{"compound": "clean Ru(0001) vs. amorphous TiO2 with 4.1 OH/nm²", "system": "initial uptake of (2,4-dimethylpentadienyl)(ethylcyclopentadienyl)ruthenium with no inhibitor, precursor at 10 Pa", "method": "transition-state theory on r²SCAN+rVV10 (no better than guessing on published processes)", "remark": "this method missed its lab check on sticking probabilities; first steps on ideal surfaces, not a film's selectivity; one patch of a glass that a learned potential made; the limits are for a further step that takes 1 s or no time; this approach missed its lab check on selectivity; uptake on Ru(0001) may be too high; uptake on TiO2 may be too low", "log10 uptake-rate ratio, Ru(0001) over TiO2, at 150 °C (lower bound)": 0.0, "upper limit of the log10 uptake-rate ratio Ru(0001)/TiO2 at 150 °C": 5.3}